Computed values

Compound; Case; Method; Remark; Result
Si-site Ru at the symmetric tilt grain boundary with (114) boundary plane and [1-10] tilt axis in C11b MoSi2; solute concentration at the boundary of 1 atom/0.81 nm²; DFT-r2SCAN; "not checked against measurements; may not be fully relaxed"; energy change on moving the solute from a substitutional site in bulk MoSi2 to the most stable segregation site -4.06 eV
Si substituting for Mo at the coincidence interface of tetragonal MoSi2(110) with Si-terminated 3C-SiC(111); antisite defect on the most compressed Mo site, one antisite atom per 0.71 nm² of interface, 4:9 surface-cell coincidence, in-plane rotation of 0.1°, in-plane strains of -2% and -2.3% in SiC; DFT-r2SCAN; "not checked against measurements; an idealized interface, with no sites tried inside the SiC"; ΔE_seg from a substitutional site in bulk MoSi2 (negative = attractive) -1.34 eV